First-principles data

crystal & symmetry & method & shear elastic modulus [GPa] & Young's modulus E [GPa] \\
\hline
Ti₄SiN₂ & Cmcm & r2SCAN & 118 & 298 \\